Calculated properties

4H-SiC (space group P6₃mc) in which Sn replaces 2.78% of the Si atoms (1.3×10²¹ cm⁻³), charge-neutral periodic doping, hexagonal site bonded to 4 carbon atoms, cell fixed to the undoped r2SCAN lattice, dopant site symmetry 3m, no spin-orbit interaction
functional: HSE06 on r2SCAN geometries
remark: not checked against measurements; another form is close in energy, and other methods may prefer it
number of free carriers per dopant in the host's bands: 0.00
calculated gap between the doped cell's filled and empty bands (at the sampled k-points): 3.109 eV

gaseous SbH2Me, name: dihydrido(methyl)antimony
functional: r2SCAN-D4//ωB97X-D3(BJ)
remark: not checked against measurements
vertical ionization energy: 9.16 eV
adiabatic ionization energy: 8.66 eV

gaseous Cr(CO)2, name: dicarbonylchromium
functional: ωB97M-V//ωB97X-D3(BJ)
remark: a ground state's spin is unsure; spin-contaminated
C 2p share of the extra electron's orbital in the relaxed anion: 56 %
O 2p share of the extra electron's orbital in the relaxed anion: 24 %
Cr 3d share of the extra electron's orbital in the relaxed anion: 14 %
share of the extra electron's orbital in the relaxed anion that lies outside the free atoms' occupied shells: 7 %
root-mean-square radius of the extra electron's orbital in the relaxed anion: 1.8 Å

bare Cu(111), Mo atom (bonded to 5 Cl, and to 3 Cu of the surface) of intact adsorbed MoCl5, coverage 1.14 per nm²
functional: r2SCAN on r2SCAN+rVV10 geometries
remark: may include a change of magnetic state
Bader charge of Mo (with the core hole, counting its charge): 1.21 e
local spin moment of Mo (with the core hole): -1.87 μB
adsorbate's gain of Bader electrons with the core hole (which overstates the charge transfer): 1.05

reaction HSCH₂CH₂SH(g) + e⁻ → HSCHCH₂SH(g) + H⁻(g), parent molecule: 1,2-ethanedithiol
functional: CCSD(T)//ωB97X-D3(BJ)
remark: not checked against measurements
thermochemical threshold energy at 0 K: 3.23 eV

isolated neutral Li–Ni diatomic system, lowest state found, impact parameter b = 0, vs. Ecm
functional: scalar-relativistic r2SCAN
remark: not checked against measurements
distance of closest approach (at 1 eV): 1.452 Å
distance of closest approach (at 3 eV): 1.286 Å
distance of closest approach (at 10 eV): 1.027 Å
distance of closest approach (at 30 eV): 0.821 Å
distance of closest approach (at 100 eV): 0.605 Å
distance of closest approach (at 300 eV): 0.4174 Å

Si(111) with a full layer of H, one on each top Si atom, etch step (*Si)SiF3 + H2O(g) → *SiH + SiF3(OH)(g) (H2O breaking the last Si-Si back bond), lateral cell area of 1.15 nm²
functional: transition-state theory on ωB97M-V//r2SCAN+rVV10
remark: r2SCAN+rVV10 missed its lab check on barriers
log10 of the rate of crossing the barrier in s⁻¹ (from the gas at 1 Torr, per free site, 25 °C): -21.0
log10 of the rate of crossing the barrier in s⁻¹ (from the gas at 1 Torr, per free site, 250 °C): -11.0
log10 of the rate of crossing the barrier in s⁻¹ (from the gas at 1 Torr, per free site, 600 °C): -5.5
log10 of the rate constant of crossing the barrier in s⁻¹ (from the adsorbed state, 25 °C): -14.6
log10 of the rate constant of crossing the barrier in s⁻¹ (from the adsorbed state, 250 °C): -3.6

freestanding (100)-oriented monoclinic Hf₀.₅Zr₀.₅O₂ (P21/c) thin film with a thickness of 6 cation layers, Hf and Zr occupying alternate planes, -3% equibiaxial strain, adsorbate-free
functional: one-shot HSE06 on r2SCAN+rVV10 orbitals and geometries
remark: this method missed its lab check; the k-mesh can miss a band edge
ionisation energy (from the bulk band edge, mean of both faces): 8.49 eV

clean Ge(001)-(2×1) surface, reaction SiH2Cl2(g) → SiH2Cl* + Cl* (dissociative adsorption; the two halves go to facing atoms of two dimer rows) at whichever two nearby dimer atoms give the lowest path (bare Ge and bare Ge), 2.56 nm² slab cell
functional: HSE06-D3(BJ)//r2SCAN+rVV10
remark: not checked against measurements
adsorption energy before reaction (negative if bound): -0.72 eV
reaction energy (from the separated reactants to the product): -1.29 eV

amorphous In-Ga-O with In:Ga = 1:1, O atom (bonded to 3 Ga; 2.53 Å from the defect) at an O vacancy holding two H (charge +2; as one H on metal and a hydroxyl; the missing O was bonded to 1 In and 2 Ga; nearest metals Ga at 1.6 Å, In at 2.1 Å, Ga at 2.7 Å, Ga at 3.0 Å and In at 3.2 Å)
functional: r2SCAN
remark: such values missed their lab check; a learned potential made the glass
quadrupole coupling C_Q of ¹⁷O: 4.54 MHz
field-gradient asymmetry η: 0.53

an isolated pair of neutral La and W atoms, lowest electronic state found
functional: scalar-relativistic r2SCAN
highest occupied orbital energy (1.5 Å apart): -3.56 eV
highest occupied orbital energy (1.6 Å apart): -3.05 eV
highest occupied orbital energy (1.8 Å apart): -2.87 eV
highest occupied orbital energy (2 Å apart): -3.45 eV
highest occupied orbital energy (2.2 Å apart): -3.52 eV

HBr/SiO₂(0001) (α-quartz, 7.0 molecules nm⁻² adsorbed on the clean siloxane-bridged surface), lateral cell area of 1.44 nm²
functional: HSE06//r2SCAN+rVV10
remark: a rebuilt layer, which a real surface needn't reach
highest occupied level of the slab's upper half (relative to vacuum): -7.50 eV
lowest unoccupied level of the slab's upper half (relative to vacuum): -2.50 eV